First-principles data

monoclinic HfZr₄Se₁₀ (C2/m, #12), chlorine atom occupying a selenium lattice site (ClSe) (site 3 of 5), 1 in 30 | r2SCAN+rVV10 | calculated largest energy gap near the Fermi level: 0.695 eV | calculated energy of the lowest unoccupied state relative to the highest occupied state: 0.000 eV
triclinic HgZnC₄N₄Se₄ (P1, #1), neutral carbon vacancy (VC), 28-atom cell | HSE06+SOC | calculated largest energy gap near the Fermi level: 1.965 eV | calculated energy of the lowest unoccupied state relative to the highest occupied state: 1.965 eV | total spin moment per cell: 1.992 μB | largest on-site spin moment: 0.846 μB | maximum magnitude of the site-projected orbital moment: 0.003 μB
tetragonal BSi₂P (I4̄2d, #122) | PBEsol+D3(BJ) | calculated largest energy gap near the Fermi level: 0.246 eV | calculated energy of the lowest unoccupied state relative to the highest occupied state: 0.246 eV
KLaTi2O6 (C2/m) | TASK | calculated largest energy gap near the Fermi level: 4.593 eV | calculated energy of the lowest unoccupied state relative to the highest occupied state: 4.593 eV
orthorhombic Cs₂PdH₂ (Pnnm, #58) | r2SCAN0 | calculated largest energy gap near the Fermi level: 3.362 eV | calculated energy of the lowest unoccupied state relative to the highest occupied state: 3.362 eV
corundum-type indium(III) sulfide, platinum atom occupying an indium lattice site (PtIn), 1 in 12 | r2SCAN meta-GGA | calculated largest energy gap near the Fermi level: 1.151 eV | calculated energy of the lowest unoccupied state relative to the highest occupied state: 0.000 eV [measured: undoped In2S3 (β, I41/amd): band gap = 2.0 eV (direct)]
tetragonal Ba₄SbSe₂Br (I4/mmm, #139), phosphorus atom occupying a selenium lattice site (PSe), 1 in 8 | optB88-vdW | calculated largest energy gap near the Fermi level: 0.947 eV | calculated energy of the lowest unoccupied state relative to the highest occupied state: 0.000 eV
triclinic Mg₂CuAs₂O₈ (P1̄, #2) | HSE06 hybrid DFT | calculated largest energy gap near the Fermi level: 4.137 eV | calculated energy of the lowest unoccupied state relative to the highest occupied state: 4.137 eV | largest on-site spin moment: 0.770 μB
rhombohedral Ba₂SrB₂O₆ (R3̄m, #166), gallium atom occupying a boron lattice site (GaB), 1 in 8 | MS1 | calculated largest energy gap near the Fermi level: 3.895 eV | calculated energy of the lowest unoccupied state relative to the highest occupied state: 3.895 eV
BaHfAs2O8 (P-3) | r2SCAN meta-GGA | calculated largest energy gap near the Fermi level: 4.820 eV | calculated energy of the lowest unoccupied state relative to the highest occupied state: 4.820 eV
rhombohedral MgTe (magnesium telluride) (R3̄m, #166), cadmium atom occupying a magnesium lattice site (CdMg), 1 in 14 | HISS | calculated largest energy gap near the Fermi level: 3.077 eV | calculated energy of the lowest unoccupied state relative to the highest occupied state: 3.077 eV [measured: undoped MgTe (phase not stated): band gap = 3.5 eV (approximate value)]
orthorhombic BaCaHf₂O₆ (Imm2, #44) | DD-RSH-CAM | calculated largest energy gap near the Fermi level: 6.976 eV | calculated energy of the lowest unoccupied state relative to the highest occupied state: 6.976 eV
2H-barium nickelate (P6₃/mmc, #194), vanadium atom occupying a nickel lattice site, 1 in 6 | PBEsol+U | calculated largest energy gap near the Fermi level: 0.977 eV | calculated energy of the lowest unoccupied state relative to the highest occupied state: 0.000 eV
monoclinic Cs₂PbZn₂S₄ (C2/m, #12), antimony atom occupying a sulfur lattice site (SbS) (3-fold site), 1 in 12 | HSE06 hybrid DFT | calculated largest energy gap near the Fermi level: 1.662 eV | calculated energy of the lowest unoccupied state relative to the highest occupied state: 0.507 eV | total spin moment per cell: 1 μB | largest on-site spin moment: 0.181 μB
tetragonal Rb₂HgO₂ (I4/mmm, #139), gallium atom occupying a mercury lattice site (GaHg), 1 in 9 | DFT (PBEsol) | calculated largest energy gap near the Fermi level: 1.484 eV | calculated energy of the lowest unoccupied state relative to the highest occupied state: 0.139 eV
monoclinic Ge₄Si₃ (Cm, #8), carbon atom occupying a germanium lattice site (CGe) (site 6 of 8), 1 in 24 | HSE06 hybrid DFT | calculated largest energy gap near the Fermi level: 1.039 eV | calculated energy of the lowest unoccupied state relative to the highest occupied state: 1.039 eV
rhombohedral In₂Ga₂S₃Se₃ (R3, #146), zinc atom occupying a gallium lattice site (ZnGa) (site 2 of 2), 12.5% Zn | HSE06 hybrid DFT | calculated largest energy gap near the Fermi level: 0.389 eV | calculated energy of the lowest unoccupied state relative to the highest occupied state: 0.000 eV
4H-ZnS (P63mc), Zr substituting for Zn (site 2 of 2), 1 in 16 | TM (remark: doubtful: the moment doesn't fit the electron count, so bands are partly filled on this k-mesh) | calculated largest energy gap near the Fermi level: 2.265 eV | calculated energy of the lowest unoccupied state relative to the highest occupied state: 0.000 eV [measured: undoped ZnS (4H, P63mc): band gap = 3.85 eV]
CsScHgF6 (P312), neutral Ne interstitial, 27-atom cell | DFT-LDA | calculated largest energy gap near the Fermi level: 3.283 eV | calculated energy of the lowest unoccupied state relative to the highest occupied state: 3.283 eV
monoclinic Cd₂HgSe₃ (P2₁, #4), neutral selenium vacancy (VSe) (site 2 of 3), 24-atom cell | HSE06 hybrid DFT | calculated largest energy gap near the Fermi level: 1.632 eV | calculated energy of the lowest unoccupied state relative to the highest occupied state: 1.632 eV
monoclinic Rb₂Ag₂GeS₄ (C2/c, #15) | DFT-LDA | calculated largest energy gap near the Fermi level: 1.804 eV | calculated energy of the lowest unoccupied state relative to the highest occupied state: 1.804 eV
orthorhombic CrFCl₂ (Immm, #71), bromine atom occupying a chlorine lattice site (BrCl), 1 in 16 | DD-RSH-CAM | calculated largest energy gap near the Fermi level: 5.255 eV | calculated energy of the lowest unoccupied state relative to the highest occupied state: 5.255 eV | total spin moment per cell: 0.000 μB | largest on-site spin moment: 2.661 μB
Cu2CdGeSSe3 (P1) | HSE06 hybrid DFT | calculated largest energy gap near the Fermi level: 1.077 eV | calculated energy of the lowest unoccupied state relative to the highest occupied state: 1.077 eV
trigonal ZnTiF₆ (zinc hexafluorotitanate) (P3̄1c, #163) | HSE06 hybrid DFT | calculated largest energy gap near the Fermi level: 6.582 eV | calculated energy of the lowest unoccupied state relative to the highest occupied state: 6.582 eV